* Cu1 S4 Sc1 Ti1 in Imma, #74: DFT (r2SCAN) ε2 at 0.5 eV excluding the intraband (Drude) term 5.5, ε2 at 0.75 eV excluding the intraband (Drude) term 4.5, ε2 at 1 eV excluding the intraband (Drude) term 5.7, ε2 at 1.25 eV excluding the intraband (Drude) term 8.5, ε2 at 1.5 eV excluding the intraband (Drude) term 13, ε2 at 2 eV excluding the intraband (Drude) term 12